First-principles data

monoclinic Ba₈Sb₂Te₂S₃ (space group C2/m, #12) was studied in r²SCAN+rVV10, where its net moment equals 0.1 μB per atom.

Within DFT-PBEsol, orthorhombic CsYCu₂OI₄ (space group Pmma, #51) is found to have a net moment of 0.0 μB per atom.

Within DFT (r2SCAN), triclinic GdCu₁₈In₉Ga₈O₃₆ (space group P1, #1) (remark: the magnetic order is undecided) is found to have a net moment of 0.1 μB per atom.

ThHf2O6 (space group Pbcn) was studied in hybrid DFT (HSE06), where its net moment equals 0.0 μB per atom.

orthorhombic Pb₃O₅ (space group Cmce, #64) was studied in DFT (r2SCAN), where its net moment equals 0.0 μB per atom.

Within DFT (r2SCAN), trigonal Co₂Ge₃ (space group P3̄m1, #164) (remark: the magnetic order is undecided) is found to have a net moment of 0.0 μB per atom.

BeTiN2 (space group Pna21) was studied in r²SCANh, where its net moment equals 0.0 μB per atom.

cubic iridium ditelluride (IrTe₂) (space group Pa3̄, #205) was studied in r²SCAN+rVV10, where its net moment equals 0.0 μB per atom.

Within r²SCAN+rVV10, trigonal In₂Nb₃HS₆ (space group P3̄c1, #165) is found to have a net moment of 0.0 μB per atom.

rhombohedral ordered CuAl₅Te₀.₂₅S₇.₇₅ (space group R3m, #160) was studied in r²SCAN+rVV10, where its net moment equals 0.0 μB per atom.

Within BEEF-vdW, cubic Nb₃Ru (space group Fm3̄m, #225) is found to have a net moment of 0.0 μB per atom.

Within DFT (r2SCAN), orthorhombic Al₂VO₅ (space group Cmcm, #63) is found to have a net moment of 0.0 μB per atom.

monoclinic Tl₂ThI₆ (space group C2/c, #15) was studied in r²SCAN+rVV10, where its net moment equals 0.0 μB per atom.

rhombohedral TcSi₁₅N₃₂ (space group R3̄, #148) was studied in DFT (r2SCAN), where its net moment equals 0.0 μB per atom.

Within DFT (r2SCAN), rhombohedral CeTh₇O₁₆ (space group R3̄m, #166) is found to have a net moment of 0.0 μB per atom.

Within DFT (r2SCAN), tetragonal MnPaU₃N₈ (space group I4mm, #107) is found to have a net moment of 0.1 μB per atom.

cubic Co₂₁Si₂C₆ (space group Fm3̄m, #225) was studied in DFT-PBEsol, where its net moment equals 0.6 μB per atom.

Within DFT (r2SCAN), trigonal ZnHfTeO₆ (space group P312, #149) is found to have a net moment of 0.0 μB per atom.

monoclinic Rb₄AsCl₃ (space group P2₁, #4) was studied in r²SCAN+rVV10, where its net moment equals 0.0 μB per atom.

orthorhombic CuTaO₃ (space group Pnma, #62) was studied in DFT (r2SCAN), where its net moment equals 0.0 μB per atom.

Within DFT (r2SCAN), orthorhombic MgAl₂SiO₆ (space group Cmcm, #63) is found to have a net moment of 0.0 μB per atom.

Hf3NbGaGe7 (space group Imm2) was studied in DFT (r2SCAN), where its net moment equals 0.0 μB per atom.

Within r²SCAN+rVV10, BaBeSi (space group P63/mmc) is found to have a net moment of 0.0 μB per atom.

orthorhombic ScTi₂Ru₃ (space group Cmmm, #65) was studied in DFT (r2SCAN), where its net moment equals 0.0 μB per atom.

Within DFT (r2SCAN), trigonal BaCaCdGa₂GeO₈ (space group P3, #143) is found to have a net moment of 0.0 μB per atom.

Within hybrid DFT (HSE06), orthorhombic sodium metasilicate (Na₂SiO₃) (space group Cmc2₁, #36) is found to have a net moment of 0.0 μB per atom.

Within DFT (r2SCAN), triclinic Os₂Be₂AlSiH (space group P1, #1) is found to have a net moment of 0.0 μB per atom.

Within hybrid DFT (HSE06), Ga23Ge2As12P11 (space group P3m1) is found to have a net moment of 0.0 μB per atom.

Within r²SCAN+rVV10, orthorhombic AuAlF₈ (space group Pccn, #56) is found to have a net moment of 0.0 μB per atom.

monoclinic LuZnGaO₄ (space group P2/m, #10) was studied in hybrid DFT (HSE06), where its net moment equals 0.0 μB per atom.

Within DFT (r2SCAN), Cs2B3C15 (space group P63/mmc) is found to have a net moment of 0.0 μB per atom.

Within DFT (r2SCAN), monoclinic ordered Li₃Ba₀.₅Ca₁.₅PN₄ (space group P2₁/c, #14) is found to have a net moment of 0.0 μB per atom.